Computed values

r2SCAN predicts that BaAu4Ga in C2/m has an energy of formation of -0.50 eV/atom.